Calculated properties

La4Bi2Te (I-42d) was studied in RPBE (remark: −3.31 eV on another face), where its DFT-RPBE adsorption energy E_ads of O equals -3.038 eV.

Within RPBE, the (110) surface of Fe12CoGe3 (Pm-3m) is found to have a DFT-RPBE adsorption energy E_ads of O of -0.672 eV.

Within RPBE, Lu₂Fe₃Al(0001) surface (R-3m) is found to have a DFT-RPBE adsorption energy E_ads of O of -1.792 eV.

Within RPBE, RhAg₈(110) surface (I4/mmm) is found to have a DFT-RPBE adsorption energy E_ads of O of 2.104 eV, a *OOH adsorption energy ΔE from RPBE of 3.89 eV and an E_ads(O) − E_ads(OOH) (RPBE) of -1.78 eV.

Within RPBE, Sc₁₅C₁₉(100) surface (P4/mnc) is found to have a DFT-RPBE adsorption energy E_ads of O of -1.557 eV.

Fe₂Co₂Ge(01-15) surface (R-3m) was studied in RPBE, where its DFT-RPBE adsorption energy E_ads of O equals -0.345 eV.

Within RPBE, Zr₄Co₂N(100) surface (Fd-3m) (slab: large) is found to have a DFT-RPBE adsorption energy E_ads of O of -2.67 eV.

NaAu₂Al₂(112) surface (P4/nmm) (slab: large) was studied in RPBE, where its DFT-RPBE adsorption energy E_ads of O equals -2.009 eV.

Within RPBE, Pd₅AlP(112) surface (P4/mmm) is found to have a DFT-RPBE adsorption energy E_ads of O of 0.42 eV.

Within RPBE, Co₆Si₂B(11-21) surface (P-62m) is found to have a DFT-RPBE adsorption energy E_ads of O of -0.663 eV.

SrRh₄Sb₂ (P4₂/mnm) was studied in RPBE, where its DFT-RPBE adsorption energy E_ads of O equals -0.23 eV and its DFT-RPBE adsorption energy E_ads of N equals -0.06 eV.

TaFePd₆(112) surface (P4/mmm) (slab: large) was studied in RPBE, where its DFT-RPBE adsorption energy E_ads of O equals -1.00 eV, its *CO adsorption energy ΔE from RPBE equals -0.97 eV and its E_ads(O) − E_ads(CO) (RPBE) equals -0.032 eV.